Simulation summary

transition-state theory on rev-vdW-DF2//r2SCAN+rVV10 predicts that the etch step (*Si)3Si• + COF2(g) → (*Si)3SiF + COF(g) (the dangling bond taking F from COF2) on Si(111) with one F on each top Si atom (in-plane supercell area: 1.15 nm2) (remark: r2SCAN+rVV10 missed its lab check on barriers; semilocal DFT tends to lower or remove radicals' barriers) has a log10(rate/s⁻¹) per free site, from the gas at 1 Torr and 25 °C of -9.5, a log10(rate/s⁻¹) per free site, from the gas at 1 Torr and 250 °C of -4.0, a log10(rate/s⁻¹) per free site, from the gas at 1 Torr and 600 °C of -0.9, a log10 of the kinetic constant in s⁻¹ for the adsorbed molecule passing over the barrier at 25 °C of -2.3 and a log10 of the kinetic constant in s⁻¹ for the adsorbed molecule passing over the barrier at 250 °C of 4.3.

transition-state theory on rev-vdW-DF2//r2SCAN+rVV10 predicts that the reaction O-MoCl4* + SiH4 → O-MoHCl3* + SiH3Cl (ligand swap with a co-reactant; following O-H* + MoCl5 → O-MoCl4* + HCl; the grafted Mo is bonded to one O of the surface) on alpha-cristobalite SiO2 (101) surface, single silanol coverage 4.9 /nm² (1.63 nm² simulation cell) (remark: not checked against measurements) has a log10(rate/s⁻¹) per free site from the gas at 1 Torr, 100 °C of -5.5, a log10(rate/s⁻¹) per free site from the gas at 1 Torr, 200 °C of -3.9, a log10(rate/s⁻¹) per free site from the gas at 1 Torr, 300 °C of -2.8 and a log10(rate/s⁻¹) per free site from the gas at 1 Torr, 400 °C of -2.0.